Task: estimate the r2SCAN result for the (001) surface of RhAsP (P2<sub>1</sub>/c) (slab thickness = 8.2 Å).
Answer: average nearest-neighbor distance 2.281 angstrom, distance between the top and bottom atomic planes of the slab 6.455 angstrom and shortest interatomic distance 2.231 angstrom

Q: What does r²SCAN+D3(BJ) give for a free-standing 2D crystal of Au<sub>2</sub>MgF<sub>8</sub> (C2/m) (1 monolayer)?
A: The ionization potential (IP) is 8.46 eV.

Q: What does SCAN+rVV10 give for Bi<sub>2</sub>RhCa (P4/nmm) (remark: doubtful: it includes the strain energy of another functional's geometry)?
A: The enthalpy of formation is -0.54 eV/atom.

Task: estimate the r2SCAN result for O-site C (4-fold site) in fergusonite yttrium niobate (1 of 16 replaced).
Answer: total spin moment m<sub>s</sub> of the cell 2 μB and highest spin moment of any atom 1.057 μB